GW (G0W0 from r2SCAN) gives Mg3Cd3Se2Te4 in P3m1 (+1% biaxial strain in the (0001) plane) a calculated minimum direct energy gap of 2.081 eV. DD-PBE0 gives rock-salt SrO in Fm-3m (+0.5% uniaxial strain along [110]) a calculated minimum direct energy gap of 5.666 eV. When unstrained SrO (NaCl type, Fm-3m) is measured, the smallest direct gap is 5.79 eV (single crystal, 2 K, direct gap at X point). DFT-r2SCAN predicts that K2ZnSe2 in Ibam (on the lattice of K2ZnTe2) has a calculated minimum direct energy gap of 2.141 eV. BEEF-vdW predicts that ordered Cd0.25Zn0.75Se0.25Te0.75 in R3m (at 2 GPa) has a calculated minimum direct energy gap of 0.880 eV.